First-principles data

PET-OMat-S (machine-learned potential) gives CuAu2Ti in P4/mmm, No. 123 a shear modulus (Hill average) of 31.11 GPa, a Young's modulus (Hill average) of 86.85 GPa, an elastic constant C11 of 155.3 GPa, an elastic constant C12 of 124.9 GPa, an elastic constant C13 of 135.9 GPa and an elastic constant C33 of 145.3 GPa.